{"formula": "GaN", "sg": "No. 186", "case": "P_N at the ESF on the (0001) plane, defect charge of 0", "xc": "DFT (r2SCAN)", "Bader charge of P (on the site nearest the fault plane) [e]": -1.09, "distance from P to its nearest atom (on the site nearest the fault plane) [Å]": 2.198, "Bader charge of P (far from the fault) [e]": -1.11, "distance from P to its nearest atom (far from the fault) [Å]": 2.2, "relaxation volume (far from the fault) [Å³]": 14.4}
{"formula": "the gas-phase dissociation SiH2BrI⁻ → SiH2Br + I⁻", "xc": "ωB97M-V//ωB97X-D3(BJ)", "remark": "not checked against measurements", "dissociation energy at 0 K [eV]": 1.09}
{"formula": "amorphous HfO2 with 6.7 OH per nm²", "case": "reaction O-[C5H13O2Si]* + MoO2Cl2 → O-MoO2Cl* + [C5H13O2Si]Cl* at a full inhibitor layer of trimethoxy(propyl)silane (bound by Si(nPr)(OMe)3 + H* → SiC5H13O2* + CH4O; 2.5 per nm²), less one molecule per cell,, 1.19 nm² cell, gas at 10 Pa", "xc": "transition-state theory on ωB97M-V//r2SCAN+rVV10", "remark": "not checked against measurements; one patch of a glass that a learned potential made; with estimated vibrations", "log10 of the rate constant of the reaction from the adsorbed state in s⁻¹ (400 °C)": 1.9}
{"formula": "gas-phase reaction Ru(dmpd)2 + NH3 → Ru(dmpd)(NH2) + Hdmpd", "case": "dmpd: 2,4-dimethylpentadienyl", "xc": "ωB97M-V//PBE0-D3(BJ)", "remark": "not checked against measurements", "reaction enthalpy at 298 K [kJ/mol]": 172.5, "Gibbs energy of reaction at 298 K and 1 bar [kJ/mol]": 146, "Gibbs energy of reaction at 500 K and 1 bar [kJ/mol]": 129, "Gibbs energy of reaction at 700 K and 1 bar [kJ/mol]": 113}
{"formula": "wurtzite Al0.67Sc0.33N alloyed with Ga at 16.7% of the cation sites", "case": "film orientation (0001), +1% biaxial strain, Al24Sc16Ga8N48 simulation cell, one quasi-random structure", "xc": "r2SCAN+rVV10", "remark": "not checked against measurements", "longitudinal sound speed along c at open circuit [km/s]": 8.14}
{"formula": "non-crystalline InGaZnO4", "case": "O atom (bonded to 2 In and 2 Ga; 3.44 Å from the defect) at interstitial H (charge -1; as a hydroxyl; nearest metals In at 2.6 Å, Zn at 2.6 Å, Ga at 2.7 Å, Ga at 2.8 Å and In at 3.0 Å)", "xc": "DFT (r2SCAN)", "remark": "such values missed their lab check; a learned potential made the glass; metals trap two of the electrons, and in HSE06 such forms are almost never as stable as charge +1; includes a lasting rearrangement of the glass", "quadrupole coupling C_Q of ¹⁷O [MHz]": 2.27, "field-gradient asymmetry η": 0.33}
{"formula": "β-phase Si3N4(0001) functionalized with 6.0 NH2 nm⁻² and 6.0 NH nm⁻²", "case": "recoil ejection of Si(NH2) from the surface, whole Si(NH2) group kicked along the outward surface normal, 3 Si–N bonds to the surface, group's Si atom 2.27 Å below the topmost atom, 1.50 nm² cell, 0 K", "xc": "RPBE on r2SCAN geometries", "remark": "not checked against measurements", "frozen-atom removal energy (to take neutral Si(NH2) far away with every atom frozen) [eV]": 11.32}
{"formula": "O_i in a-In-Ga-O (In:Ga = 3:1)", "case": "site relaxing to a peroxide at q = 0, first O: d(O–In) = 2.11, 2.13 Å, second O: d(O–In) = 2.12 Å, d(O–Ga) = 2.14 Å", "xc": "DD-PBE0", "remark": "a learned potential made the glass; not checked against measurements, and a related check on crystals missed; one site in one model; includes a lasting rearrangement of the glass", "transition level below conduction band (0/-2) [eV]": 0.97, "transition level above valence band (0/-2) [eV]": 2.02}
{"formula": "gaseous IrOCl2", "case": "name: dichlorooxoiridium", "xc": "PBE0-D3(BJ)//ωB97X-D3(BJ)", "remark": "not checked against measurements", "vertical ionization energy [eV]": 9.85, "adiabatic ionization energy [eV]": 9.67, "adiabatic electron affinity [eV]": 2.75, "anion vertical detachment energy [eV]": 3.37}
{"formula": "one Mg atom on free-standing pristine monolayer 1H-NbS2", "case": "where it lands, in a periodic sheet of 48 atoms", "xc": "rev-vdW-DF2", "work function (on the atom's side) [eV]": 5.24}
{"formula": "amorphous Ga-Zn-O with Ga:Zn = 1:2", "case": "Ga atom (neighbours O at 1.80, 1.87, 1.88 and 1.88 Å; nearest metal Zn at 2.99 Å; 4.92 Å from the defect) at an O vacancy (charge +1; the missing O was bonded to 3 Ga; nearest metals Ga at 1.6 Å, Ga at 1.9 Å, Ga at 2.4 Å, Zn at 3.5 Å and Zn at 3.7 Å)", "xc": "HSE06 on r2SCAN geometries", "remark": "a learned potential made the glass; this form is never the stable one in HSE06", "net s spin on the atom (in its PAW sphere) [electrons]": 0.002, "net p spin on the atom (in its PAW sphere) [electrons]": 0.004, "net d spin on the atom (in its PAW sphere) [electrons]": 0.001}
{"formula": "substitutional F at the O site in a-InGaZnO with In:Ga:Zn = 1:3:6", "case": "O site originally coordinated by two Ga (1.82, 1.90 Å) and one Zn (2.02 Å), Fermi level at the CBM, referenced to ½F2 and ½O2", "xc": "HISS", "remark": "a learned potential made the glass; not checked against measurements; one site in one model", "formation energy (charge +1) [eV]": -0.51}
{"formula": "niobium-doped In2O3 (Ia-3) with [Nb_In] = 1.9×10²¹ cm⁻³ (6.25% of that sublattice)", "case": "charge-neutral periodic doping, site bonded to 6 oxygen atoms, cell fixed to the undoped r2SCAN lattice, dopant site symmetry 2, no spin-orbit interaction", "xc": "DFT (r2SCAN)", "remark": "not checked against measurements; another form is close in energy, and other methods may prefer it", "shift on doping of the lowest level into which the valence band edge splits (minority spin) [eV]": -0.162, "spectral weight of the lowest level into which the valence band edge splits (minority spin) [%]": 35, "shift on doping of the second-lowest level into which the valence band edge splits (minority spin) [eV]": -0.094, "spectral weight of the second-lowest level into which the valence band edge splits (minority spin) [%]": 45}
{"formula": "HfO2:Ba (Pca2₁, 3.12% cation-site substitution, 1.56% of O sites vacant for charge balance)", "case": "(111) thin film, in-plane biaxial strain +1%, one Hf31BaO63 quasirandom supercell, homogeneous ferroelectric switching with the path passing through the tetragonal polymorph", "xc": "HSE06 on r2SCAN+rVV10 geometries", "remark": "the tetragonal structure is distorted", "computed band gap (at the transition state) [eV]": 5.85}
{"formula": "Si–O bond cleavage in SiF3-OSiH3 (a cluster model of SiO2) by H3PO4 together with H3O⁺ in aqueous solution", "case": "microsolvated by 3 additional H2O, c(preassociated etchant) = 1 mol/L, associative path", "xc": "r2SCAN-D4/SMD//B3LYP-D4", "remark": "this method missed its lab check; rough, as its top isn't a saddle", "Gibbs energy barrier at 25 °C (largest rise from the reactants or any minimum reached first) [kJ/mol]": 45.0, "log10 of the Eyring rate per bond in s⁻¹ (25 °C, 1 mol/L of preassociated etchant)": 4.9}
{"formula": "Si-H bond cleavage in SiH2(GeH3)-H (SiGe cluster model) by aqueous HF2⁻", "case": "3 additional explicit H₂O, etchant at 1 mol L⁻¹, associative reaction path", "xc": "LC-ωPBE-D3(BJ)/SMD//B3LYP-D4", "remark": "this method missed its lab check", "Gibbs energy barrier at 25 °C (largest rise from the reactants or any minimum reached first) [kJ/mol]": 78.4, "log10 of the Eyring rate per bond in s⁻¹ (25 °C, 1 mol/L of etchant)": -0.9}